| Formula | Symmetry | Case | Theory | Remark | Apparent carrier concentration from the magnitude of the mean Hall coefficient at 295 K [×10²² cm⁻³] | Ratio of Hall mobility to mean free path (in nm) at 295 K [cm²/Vs] |
|---|---|---|---|---|---|---|
| HfCo₃B₂ | P6/mmm, No. 191 | crystal structure from r2SCAN | r²SCAN + Boltzmann transport with a constant mean free path | this method missed its lab check; the lattice has imaginary phonons at 295 K in one or more functionals; the bands' parts of the mean Hall coefficient nearly cancel, so unequal scattering could change even its sign; so anisotropic that a polycrystal's value can lie far from the mean | 10.0 | 0.523 |
| YRu₄Sn₆ | I4̄2m, No. 121 | crystal structure from r2SCAN | r²SCAN + Boltzmann transport with a constant mean free path | this method missed its lab check | 1.25 | 1.27 |
| hexagonal close-packed Ti | - | crystal structure from r2SCAN | LAK + Boltzmann transport with a constant mean free path | the same calculation in r2SCAN missed its lab check; the lattice has imaginary phonons at 295 K in one or more functionals | 5.08 | 1.00 |
| Hf₄Al₃ | P6/mmm, No. 191 | crystal structure from r2SCAN | LAK + Boltzmann transport with a constant mean free path | the same calculation in r2SCAN missed its lab check; the mean Hall coefficient's sign depends on the scattering that is assumed; so anisotropic that a polycrystal's value can lie far from the mean | 1.12 | 2.36 |